First-principles data

H atom adsorbed on Ru–Si-terminated CsCl-structured RuSi(110) bearing 13.4 O/nm², surface cell area 0.97 nm² / rev-vdW-DF2 (remark: the surface itself rearranges; the layer rearranges into a lower form than its reference; an adsorbed state may be short-lived; the layer has a lower arrangement that the search missed; may include a further rebuilding of the surface) / q_ads (Bader) -0.17 e / change in surface work function after adsorption -0.07 eV / largest harmonic frequency of the adsorbed species 1463 cm-1